Be on Si's site next to P on C's site in 4H-SiC in P63mc (in its lowest form at each charge) was studied in HSE (remark: the spin is unsure; it may have changed its form; a charge isn't stable at this strain; not checked against measurements), where its (+1/0) charge transition level above the VBM at +2% biaxial strain in the (001) plane equals -0.032 eV.

Within HSE, N on O's site next to W on Hf's site in HfZrO4 in Pc (an ordered alloy, in its lowest form at each charge) (remark: the supercell may bias an open shell's anisotropy; it may have changed its form; not checked against measurements) is found to have a (+1/0) charge transition level above the VBM at +2% biaxial strain in the (001) plane of 3.660 eV.